formula; space group; system; method; cleavage energy [J/m²]
InGeS₃; P3̄1m; 2D sheet, layer number N = 1; HSE06+D3; 0.20
FeTaTe₂; P3m1; 2D sheet, layer number N = 1; rVV10; 0.46
ordered W₀.₆Mo₀.₄SSe; Cm; 2D sheet, layer number N = 1; MACE-MPA-0+D3(BJ) (machine-learned potential); 0.51
ordered Ga₀.₅Al₀.₅Se₀.₅S₀.₅; P3̄m1; 2D sheet, number of layers: 2; MACE-MPA-0+D3(BJ) (machine-learned potential); 0.37
Sn₃HfS₄Se₄; Cm; 2D sheet, layer number N = 1; HSE06+D3; 0.21
α-tin selenide; Pnma; 2D sheet, number of layers: 3; rev-vdW-DF2; 0.47
SbSeO; C2; 2D sheet, layer number N = 1; r²SCAN+D3(BJ); 0.42
CdAt₂; P3̄m1; 2D sheet, number of layers: 2; HSE06+D3; 0.16
ordered In₀.₂₅Ga₀.₇₅Te₀.₅Se₀.₅; Cm; 2D sheet, layer number N = 1; SevenNet-l3i5+D3(BJ) (machine-learned potential); 0.26
As₂Se₃ (arsenic triselenide); C2/m; 2D sheet, number of layers: 2; rev-vdW-DF2; 0.41
ZrSe₃ (zirconium triselenide); P2₁/m; 2D sheet, number of layers: 2; r²SCAN+D3(BJ); 0.37
VSe₂ (vanadium diselenide); P6̄m2; 2D sheet, number of layers: 2; rVV10; 0.46